Simulation summary

## Ce$_{2}$Ga$_{3}$Sn$_{3}$ (Pmmm)
r²SCAN results
bulk modulus B: 60 GPa

## Ni$_{3}$O$_{4}$ (Cmmm)
r²SCAN results
bulk modulus B: 168 GPa

## CaO$_{7}$S$_{2}$ (P2$_{1}$/c)
r²SCAN results
bulk modulus B: 8 GPa

## AgSr (Pnma)
r²SCAN results
bulk modulus B: 30 GPa

## CaSc5Pd6 (P4/mmm)
r²SCAN results
bulk modulus B: 103 GPa

## Er$_{3}$In$_{3}$Rh$_{2}$ (P-62m)
r²SCAN results
bulk modulus B: 90 GPa

## CdHg$_{2}$Te$_{3}$ (Imm2)
r²SCAN+rVV10 results
bulk modulus B: 43 GPa

## BiRhSm (Pnma)
r²SCAN results
bulk modulus B: 103 GPa

## C15 Ir$_{2}$Y
r²SCAN results
bulk modulus B: 214 GPa

## Ba$_{3}$O$_{9}$Sb$_{2}$Sr (P-1)
r²SCAN results
bulk modulus B: 94 GPa

## Cu$_{2}$GaTe$_{3}$ (Imm2)
r²SCAN+rVV10 results
bulk modulus B: 60 GPa

## N$_{2}$NbZr (P4/mmm)
r²SCAN results
bulk modulus B: 290 GPa